gas-phase reaction Nb(OH)F4 + H2O → Nb(OH)2F3 + HF; transition-state theory with Eckart tunneling on ωB97M-V//ωB97X-D3(BJ) (remark: this method missed its lab check on rates); common logarithm of the high-pressure limiting rate coefficient in cm³ molecule⁻¹ s⁻¹ at 100 °C: -15.2; common logarithm of the high-pressure limiting rate coefficient in cm³ molecule⁻¹ s⁻¹ at 200 °C: -14.9; common logarithm of the high-pressure limiting rate coefficient in cm³ molecule⁻¹ s⁻¹ at 300 °C: -14.7; common logarithm of the high-pressure limiting rate coefficient in cm³ molecule⁻¹ s⁻¹ at 400 °C: -14.5
gas-phase reaction MoI4 + HCl → MoClI3 + HI; transition-state theory with Eckart tunneling on CCSD(T)//ωB97X-D3(BJ) (remark: the same calculation in ωB97M-V missed its lab check on rates; part of the path wasn't followed, so the barrier may be higher; its basis overbinds saddles with such heavy atoms, so the barrier is probably too low); common logarithm of the high-pressure limiting rate coefficient in cm³ molecule⁻¹ s⁻¹ at 100 °C: -19.9; common logarithm of the high-pressure limiting rate coefficient in cm³ molecule⁻¹ s⁻¹ at 200 °C: -18.4; common logarithm of the high-pressure limiting rate coefficient in cm³ molecule⁻¹ s⁻¹ at 300 °C: -17.3; common logarithm of the high-pressure limiting rate coefficient in cm³ molecule⁻¹ s⁻¹ at 400 °C: -16.6
gas-phase reaction MoO2BrI + HI → MoO2I2 + HBr; transition-state theory with Eckart tunneling on r²SCAN-D4//ωB97X-D3(BJ) (remark: the same calculation in ωB97M-V missed its lab check on rates); common logarithm of the high-pressure limiting rate coefficient in cm³ molecule⁻¹ s⁻¹ at 100 °C: -20.5; common logarithm of the high-pressure limiting rate coefficient in cm³ molecule⁻¹ s⁻¹ at 200 °C: -19.0; common logarithm of the high-pressure limiting rate coefficient in cm³ molecule⁻¹ s⁻¹ at 300 °C: -18.0; common logarithm of the high-pressure limiting rate coefficient in cm³ molecule⁻¹ s⁻¹ at 400 °C: -17.3
the gas-phase protolysis NbH3Cp2 + CH3OH → NbH3(CH3O)Cp + CpH; transition-state theory with Eckart tunneling on r²SCAN-D4//ωB97X-D3(BJ) (remark: the same calculation in ωB97M-V missed its lab check on rates); common logarithm of the high-pressure limiting rate coefficient in cm³ molecule⁻¹ s⁻¹ at 100 °C: -30.6; common logarithm of the high-pressure limiting rate coefficient in cm³ molecule⁻¹ s⁻¹ at 200 °C: -27.1; common logarithm of the high-pressure limiting rate coefficient in cm³ molecule⁻¹ s⁻¹ at 300 °C: -24.7; common logarithm of the high-pressure limiting rate coefficient in cm³ molecule⁻¹ s⁻¹ at 400 °C: -23.1
gas-phase protolysis TiCp(OH)2Cl + H2O → TiCp(OH)3 + HCl; transition-state theory with Eckart tunneling on PW6B95-D3(BJ)//ωB97X-D3(BJ) (remark: the same calculation in ωB97M-V missed its lab check on rates); common logarithm of the high-pressure limiting rate coefficient in cm³ molecule⁻¹ s⁻¹ at 100 °C: -18.9; common logarithm of the high-pressure limiting rate coefficient in cm³ molecule⁻¹ s⁻¹ at 200 °C: -18.0; common logarithm of the high-pressure limiting rate coefficient in cm³ molecule⁻¹ s⁻¹ at 300 °C: -17.4; common logarithm of the high-pressure limiting rate coefficient in cm³ molecule⁻¹ s⁻¹ at 400 °C: -17.0
the gas-phase protolysis WF4I2 + HI → WF3I3 + HF; transition-state theory with Eckart tunneling on CCSD(T)//ωB97X-D3(BJ) (remark: the same calculation in ωB97M-V missed its lab check on rates; its basis overbinds saddles with such heavy atoms, so the barrier is probably too low); common logarithm of the high-pressure limiting rate coefficient in cm³ molecule⁻¹ s⁻¹ at 100 °C: -28.7; common logarithm of the high-pressure limiting rate coefficient in cm³ molecule⁻¹ s⁻¹ at 200 °C: -25.4; common logarithm of the high-pressure limiting rate coefficient in cm³ molecule⁻¹ s⁻¹ at 300 °C: -23.3; common logarithm of the high-pressure limiting rate coefficient in cm³ molecule⁻¹ s⁻¹ at 400 °C: -21.7
the gas-phase ligand exchange MoOF4 + SiH2I2 → MoOF3I + SiH2FI; transition-state theory with Eckart tunneling on CCSD(T)//ωB97X-D3(BJ) (remark: not checked against measurements; part of the path wasn't followed, so the barrier may be higher; its basis overbinds saddles with such heavy atoms, so the barrier is probably too low); common logarithm of the high-pressure limiting rate coefficient in cm³ molecule⁻¹ s⁻¹ at 100 °C: -20.7; common logarithm of the high-pressure limiting rate coefficient in cm³ molecule⁻¹ s⁻¹ at 200 °C: -19.5; common logarithm of the high-pressure limiting rate coefficient in cm³ molecule⁻¹ s⁻¹ at 300 °C: -18.7; common logarithm of the high-pressure limiting rate coefficient in cm³ molecule⁻¹ s⁻¹ at 400 °C: -18.1
the gas-phase ligand exchange TaH(CH3)2Cl2 + BH3 → TaH2(CH3)Cl2 + BH2CH3; transition-state theory with Eckart tunneling on r²SCAN-D4//ωB97X-D3(BJ) (remark: not checked against measurements; in ωB97M-V at 300 °C it's limited by collisions, so only an upper bound; overstated, as the saddle lies below the reactants; the pair may be trapped as a complex); common logarithm of the high-pressure limiting rate coefficient in cm³ molecule⁻¹ s⁻¹ at 100 °C: -9.2; common logarithm of the high-pressure limiting rate coefficient in cm³ molecule⁻¹ s⁻¹ at 200 °C: -9.2; common logarithm of the high-pressure limiting rate coefficient in cm³ molecule⁻¹ s⁻¹ at 300 °C: -9.1; common logarithm of the high-pressure limiting rate coefficient in cm³ molecule⁻¹ s⁻¹ at 400 °C: -9.1
the gas-phase ligand exchange WF6 + GeH4 → WHF5 + GeH3F; transition-state theory with Eckart tunneling on ωB97M-V//ωB97X-D3(BJ) (remark: not checked against measurements); common logarithm of the high-pressure limiting rate coefficient in cm³ molecule⁻¹ s⁻¹ at 100 °C: -32.5; common logarithm of the high-pressure limiting rate coefficient in cm³ molecule⁻¹ s⁻¹ at 200 °C: -28.3; common logarithm of the high-pressure limiting rate coefficient in cm³ molecule⁻¹ s⁻¹ at 300 °C: -25.6; common logarithm of the high-pressure limiting rate coefficient in cm³ molecule⁻¹ s⁻¹ at 400 °C: -23.6
gas-phase reaction MoOClI3 + HI → MoOI4 + HCl; transition-state theory with Eckart tunneling on PBE0-D3(BJ)//ωB97X-D3(BJ) (remark: the same calculation in ωB97M-V missed its lab check on rates; part of the path wasn't followed, so the barrier may be higher); common logarithm of the high-pressure limiting rate coefficient in cm³ molecule⁻¹ s⁻¹ at 100 °C: -18.4; common logarithm of the high-pressure limiting rate coefficient in cm³ molecule⁻¹ s⁻¹ at 200 °C: -17.5; common logarithm of the high-pressure limiting rate coefficient in cm³ molecule⁻¹ s⁻¹ at 300 °C: -16.9; common logarithm of the high-pressure limiting rate coefficient in cm³ molecule⁻¹ s⁻¹ at 400 °C: -16.5
gas-phase ligand exchange between HfHF3 and SiH4 to form HfH2F2 and SiH3F; transition-state theory with Eckart tunneling on ωB97M-V//ωB97X-D3(BJ) (remark: not checked against measurements); common logarithm of the high-pressure limiting rate coefficient in cm³ molecule⁻¹ s⁻¹ at 100 °C: -27.3; common logarithm of the high-pressure limiting rate coefficient in cm³ molecule⁻¹ s⁻¹ at 200 °C: -24.4; common logarithm of the high-pressure limiting rate coefficient in cm³ molecule⁻¹ s⁻¹ at 300 °C: -22.4; common logarithm of the high-pressure limiting rate coefficient in cm³ molecule⁻¹ s⁻¹ at 400 °C: -21.0
gas-phase ligand exchange NiH(tmeda)Cl + BH3 → NiH2(tmeda) + BH2Cl, tmeda: tetramethylethylenediamine; transition-state theory with Eckart tunneling on PW6B95-D3(BJ)//ωB97X-D3(BJ) (remark: not checked against measurements; in ωB97M-V at 300 °C it's limited by the products' separation, so only an upper bound; a ground state's spin is unsure; needs a change of spin, so may be far slower; overstated, as the saddle lies below the reactants; the pair may be trapped as a complex); log10 k (k in cm³ molecule⁻¹ s⁻¹, 100 °C, triplet path, high-pressure limit): -16.4; log10 k (k in cm³ molecule⁻¹ s⁻¹, 200 °C, triplet path, high-pressure limit): -14.9; log10 k (k in cm³ molecule⁻¹ s⁻¹, 300 °C, triplet path, high-pressure limit): -13.9; log10 k (k in cm³ molecule⁻¹ s⁻¹, 400 °C, triplet path, high-pressure limit): -13.3